DFT results

Within r²SCAN+D3(BJ), triclinic Sc₂SnSi₃O₁₁ [P1] (on the lattice of Al2SnSi3O11) is found to have a min. optical phonon freq. at Γ (imag. as negative) of 71.39 cm^-1.
orthorhombic Zr₂TaNbGe₂ [Immm] was studied in HISS, where its min. optical phonon freq. at Γ (imag. as negative) equals 126.7 cm^-1.
Within PET-OMAD-S (machine-learned potential), cubic Li₃PSe₄ (lithium tetraselenophosphate) [P4̄3m] is found to have a min. optical phonon freq. at Γ (imag. as negative) of 36.35 cm^-1.
L12 TaIr₃ [Pm3̄m] (at 6 GPa) was studied in r²SCAN, where its min. optical phonon freq. at Γ (imag. as negative) equals 132.9 cm^-1.
Within GGA-PBEsol, MoPt2-type VNi₂ is found to have a min. optical phonon freq. at Γ (imag. as negative) of 190.4 cm^-1.
Within PET-OMat-S (machine-learned potential), tetragonal TiNbMoZn [P4mm] (-2% uniaxial strain along [001]) is found to have a min. optical phonon freq. at Γ (imag. as negative) of 136.4 cm^-1.
orthorhombic HgPb₃S₂Se₂ [Pmm2] was studied in PET-OMat-S (machine-learned potential), where its min. optical phonon freq. at Γ (imag. as negative) equals -52.30 cm^-1.
tetragonal SrMgTi₂N₄ [P4mm] was studied in PET-OMat-S (machine-learned potential), where its min. optical phonon freq. at Γ (imag. as negative) equals -194.1 cm^-1.
Within SevenNet-l3i5 (machine-learned potential), orthorhombic TiSe₂ (titanium(IV) selenide) [Pnma] (remark: doubtful: it relaxed to a cell whose proportions differ from the given one's by over 8%) is found to have a min. optical phonon freq. at Γ (imag. as negative) of 28.37 cm^-1.
Within HSE, MoN [P63/mmc] (+1.2% biaxial strain in the (10-10) plane) is found to have a min. optical phonon freq. at Γ (imag. as negative) of 113.9 cm^-1.
tetragonal HfTiNb₂Ge₂ [I4mm] was studied in HSE, where its min. optical phonon freq. at Γ (imag. as negative) equals 104.0 cm^-1.
SiO2 [C2] (-0.8% biaxial strain in the (010) plane) was studied in GGA-PBEsol, where its min. optical phonon freq. at Γ (imag. as negative) equals 36.36 cm^-1.